First-principles data

Task: estimate the r2SCAN meta-GGA result for CaTa4O11 [P6322].
Answer: dimensionless Fröhlich hole–LO-phonon coupling strength 4.3 and Fröhlich α for electrons 5.8

Task: estimate the r2SCAN meta-GGA result for SnInAgS₄ [Imma, No. 74].
Answer: dimensionless Fröhlich hole–LO-phonon coupling strength 1.1 and Fröhlich α for electrons 0.48

Q: What does r2SCAN meta-GGA give for zinc-blende BeS [F-43m]?
A: The dimensionless Fröhlich hole–LO-phonon coupling strength is 0.70 and the Fröhlich α for electrons is 0.49.

Q: What does r2SCAN meta-GGA give for CuAu-ordered CuInS2 [P-4m2]?
A: The dimensionless Fröhlich hole–LO-phonon coupling strength is 0.52 and the Fröhlich α for electrons is 0.17.

Q: What does r2SCAN meta-GGA give for BS₂ [P2₁/c, No. 14]?
A: The dimensionless Fröhlich hole–LO-phonon coupling strength is 0.32 and the Fröhlich α for electrons is 0.20.

Q: What does r2SCAN meta-GGA give for B₄C [Cm, No. 8]?
A: The dimensionless Fröhlich hole–LO-phonon coupling strength is 0.19 and the Fröhlich α for electrons is 0.24.

Q: What does r2SCAN meta-GGA give for AuAgP₃ [C2/m, No. 12] (remark: By 300 K the gap moves by over half of itself, which is too much for a theory of second order)?
A: The dimensionless Fröhlich hole–LO-phonon coupling strength is 0.29 and the Fröhlich α for electrons is 0.27.

Q: What does r2SCAN meta-GGA give for AlGaSb₂ [P4̄m2, No. 115]?
A: The dimensionless Fröhlich hole–LO-phonon coupling strength is 0.088 and the Fröhlich α for electrons is 0.055.